low-density a-InGaZnO4 (ρ = 4.75 g/cm³), In atom (bonded to 5 O; 3.12 Å from the defect) at an O vacancy holding two H (charge +2; as one H on metal and a hydroxyl; the missing O was bonded to 1 In and 3 Zn; nearest metals Zn at 1.9 Å, In at 1.9 Å, Zn at 2.0 Å, Zn at 3.1 Å and Zn at 3.2 Å) by r²SCAN (remark: such values missed their lab check, which had only other elements; a learned potential made the glass) => C_Q(¹¹⁵In) 131 MHz, quadrupolar asymmetry 0.34